Computed values

With r²SCAN, we obtain for Si3C(11-20) surface (P-6m2, no. 187) (8.5 Å film) an IP of 4.88 eV.

Calculations on a two-dimensional structure of Li2PtBr6 (P-31m, no. 162) (1 layer) with rVV10 yield a theoretical min. direct gap of 1.862 eV.

With EAM (force field), we obtain for Ag2Al3 (R-3m, no. 166) (remark: doubtful: it relaxed to a cell whose proportions differ from the given one's by over 8%) an average volume per atom of 16.6 Å3/atom.

With r²SCAN, we obtain for a slab cut parallel to the (100) plane of ZrNb2C2 (about 10 Å thick (on the ordered crystal's own axes), with Si for the outermost C) a DOS within ~0.2 eV of EF of 0.574 states/eV per atom.